Simulation summary

LuAuIn in P-62m / DFT (r2SCAN) / average QTAIM charge of Lu 1.69 e / average QTAIM charge of Au -1.71 e / average QTAIM charge of In 0.02 e
Zr$_{3}$TiN$_{4}$ in Pm-3m / DFT (r2SCAN) / average QTAIM charge of Zr 2.04 e / average QTAIM charge of Ti 1.70 e / average QTAIM charge of N -1.95 e
RbAl$_{3}$P$_{6}$O$_{20}$ in C222$_{1}$ / DFT (r2SCAN) / average QTAIM charge of Rb 0.92 e / average QTAIM charge of Al 2.62 e / average QTAIM charge of P 3.90 e / average QTAIM charge of O -1.61 e
YIr$_{3}$ in R-3m / DFT (r2SCAN) / average QTAIM charge of Y 1.80 e / average QTAIM charge of Ir -0.60 e
Mn$_{3}$Pd$_{4}$Al in I4/mmm / DFT (r2SCAN) / average QTAIM charge of Mn 0.79 e / average QTAIM charge of Pd -1.00 e / average QTAIM charge of Al 1.65 e
low-temperature LiGaSi$_{2}$O$_{6}$ clinopyroxene / DFT (r2SCAN) / average QTAIM charge of Li 0.91 e / average QTAIM charge of Ga 2.07 e / average QTAIM charge of Si 3.34 e / average QTAIM charge of O -1.61 e
C$_{18}$H$_{24}$CuN$_{2}$O$_{12}$ in P-1 / r²SCAN+rVV10 / average QTAIM charge of N -1.38 e / average QTAIM charge of H 0.33 e / average QTAIM charge of Cu 1.28 e / average QTAIM charge of C 0.48 e / average QTAIM charge of O -1.26 e
SrLa5Sn3 in P63/mcm / DFT (r2SCAN) / average QTAIM charge of Sr 1.16 e / average QTAIM charge of La 0.95 e / average QTAIM charge of Sn -1.97 e
Ca$_{8}$Pd$_{2}$Ag in Cm / DFT (r2SCAN) / average QTAIM charge of Ca 1.08 e / average QTAIM charge of Pd -3.07 e / average QTAIM charge of Ag -2.47 e
LaBi$_{5}$O$_{9}$ in Cm / DFT (r2SCAN) / average QTAIM charge of La 2.20 e / average QTAIM charge of Bi 1.85 e / average QTAIM charge of O -1.27 e
KCePdSe$_{3}$ in P2$_{1}$/m / r²SCAN+rVV10 / average QTAIM charge of K 0.82 e / average QTAIM charge of Ce 1.82 e / average QTAIM charge of Pd 0.02 e / average QTAIM charge of Se -0.88 e
Zr$_{2}$Rh$_{3}$In in P-3m1 / DFT (r2SCAN) / average QTAIM charge of Zr 1.69 e / average QTAIM charge of Rh -1.24 e / average QTAIM charge of In 0.34 e
CaAg2O4 in Pbcm / DFT (r2SCAN) / average QTAIM charge of Ag 1.17 e / average QTAIM charge of Ca 1.62 e / average QTAIM charge of O -0.99 e
La$_{3}$Ru$_{2}$Ag in P4/mmm / DFT (r2SCAN) / average QTAIM charge of La 1.21 e / average QTAIM charge of Ru -1.39 e / average QTAIM charge of Ag -0.86 e
NbIrGa in P-62m / DFT (r2SCAN) / average QTAIM charge of Nb 1.23 e / average QTAIM charge of Ir -1.40 e / average QTAIM charge of Ga 0.17 e
Ti$_{6}$PtSe$_{2}$ in P-62m / DFT (r2SCAN) / average QTAIM charge of Ti 1.03 e / average QTAIM charge of Pt -2.68 e / average QTAIM charge of Se -1.75 e